Simulation summary

When an O atom (neighbours Ga at 1.91 Å (which has 4 O), Zn at 1.92 Å (4 O), Ga at 1.94 Å (4 O), Zn at 2.43 Å (4 O); 2.71 Å from the defect) at an O vacancy (charge +2; the missing O was bonded to 2 In and 2 Zn; nearest metals In at 2.0 Å, Zn at 2.2 Å, Zn at 2.3 Å, Ga at 3.4 Å and Ga at 3.8 Å) in a-InGaZnO4 at a low density of 5.24 g/cm³ is calculated with r²SCAN (remark: such values missed their lab check; a learned potential made the glass; includes a lasting rearrangement of the glass), the quadrupole coupling C_Q of ¹⁷O is 3.88 MHz and the field-gradient asymmetry η is 0.06.